r²SCAN predicts that Al9Ba3Cu2 (Immm) has an E_f of -0.21 eV per atom.
r2SCAN+rVV10 predicts that Mo2S4Se2Ti (P3m1) has an E_f of -0.99 eV per atom.